With r²SCAN, we obtain for Ag2Pd15La2 (space group R-3m) a real permittivity ε′ at 633 nm of -2.9 and an imaginary part of the dielectric function at 633 nm of 18.
With r²SCAN, we obtain for BiGa4Au3Ba2 (space group P-4m2) a real permittivity ε′ at 633 nm of -3.8 and an imaginary part of the dielectric function at 633 nm of 20.